Simulation summary

compound, symmetry, case, method, change in cell volume [%]
ordered AlP0.25As0.75, R3m, under 2 GPa pressure, DFT-r2SCAN, -2.351
SnIn2CaO6, R3, under 12 GPa pressure, DFT-HSE06, -6.440